Computed values

CuCrO2 (P63/mmc), (10-10) surface, ending in CuO2 over 2 Cr / r2SCAN+U / O surface-atom displacement along the outward normal, referenced to the slab center -0.07 Å / Cu surface-atom displacement along the outward normal, referenced to the slab center -0.14 Å